DFT results

According to DFT (r2SCAN), Y2Pd3P (space group Fmmm) has an ε″ (interband, 3 eV) of 9.9 and an ε″ (interband, 5 eV) of 7.6.
According to DFT (r2SCAN), orthorhombic perovskite cadmium hafnate has an electron effective mass m* of 0.35 m_0.